Simulation summary

r²SCAN+D3(BJ)-ATM predicts that a (11-20)-oriented surface of Y4SnC2Bi (space group P-6m2) (film 5.4 angstroms in thickness) has an average DOS within approximately ±0.2 eV of the Fermi level of 0.560 states/eV per atom.

mTASK gives Zr2Ti5NiSi8 (space group Pm) an average DOS within approximately ±0.4 eV of the Fermi level of 0.446 states/eV per atom.

PET-MAD-S 1.6 (machine-learned potential) predicts that Ti2Pt2In (space group P4/mbm) has a softest optical mode frequency at q = 0 (negative if unstable) of 70.68 cm⁻¹.

GGA-PBEsol gives fluorine at the oxygen position (5-fold site) in RbLiCrO4 (space group P63) (1/24 substitution) a substitution energy E_sub of -0.19 eV.

PET-OMat-S (machine-learned potential) gives a neutral Nb vacancy (site 4 of 4) in Nb4MoCN4 (space group P3m1) (40-atom cell, from the pure elements) a formation enthalpy of 2.96 eV.

optB88-vdW predicts that a (100)-oriented surface of Zr2Rh2In (space group P4/mbm) (film 7.5 angstroms in thickness) has a WF of 3.34 eV.

HSE06 hybrid DFT predicts that Cu2HgSiSSe3 (space group Cm) has an a of 8.016 angstrom, a lattice parameter b of 8.056 angstrom, a c lattice constant of 6.725 angstrom, a density ρ of 5.913 g cm⁻³, a mean nearest-neighbor separation of 2.304 angstrom and a β angle of the conventional unit cell of 126.1 deg.

GGA-PBEsol predicts that Cu substituting for Zn (site 3 of 3) in Ba2PdZn4Ge3 (space group C222) (1 in 12) has a substitution energy E_sub of 0.30 eV.

GGA-PBEsol predicts that phosphorus at the carbon position (site 2 of 8) in Hf3Ta4NbC8 (space group Cm) (1/24 substitution) has an average DOS within approximately ±0.4 eV of the Fermi level of 0.286 states/eV per atom.

HSEsol predicts that a neutral antimony vacancy (4-fold site) in MgLaSb2 (space group P4/nmm) (cell size N_atoms = 32) has an average DOS within approximately ±0.4 eV of the Fermi level of 0.376 states/eV per atom.

EAM (force field) predicts that AuAg2 (space group Immm) has an atomic volume of 16.8 Å³/atom.

GGA-PBEsol gives MnIr5 (space group Cmmm) an a of 3.797 angstrom, a lattice parameter b of 11.36 angstrom, a c lattice constant of 3.795 angstrom, a density ρ of 20.62 g cm⁻³, a mean nearest-neighbor separation of 2.663 angstrom and a minimum interatomic distance of 2.662 angstrom.

HSE06 hybrid DFT predicts that a (100)-oriented surface of TiCoGe (space group Pnma) (film 12.3 angstroms in thickness) has a calculated electronic band gap of 0.00 eV.

HSE06 hybrid DFT gives a (110)-oriented surface of TiV5 (space group C2/m) (film 10.9 angstroms in thickness) a WF of 3.84 eV.

DFT-LDA gives a (100)-oriented surface of FeIr2Rh (space group I4/mmm) (film 7.6 angstroms in thickness) a calculated electronic band gap of 0.00 eV.

DFT-LDA predicts that a neutral titanium antisite on the aluminum site in D019 titanium trialuminide (cell size N_atoms = 48) has an average DOS within approximately ±0.4 eV of the Fermi level of 0.588 states/eV per atom.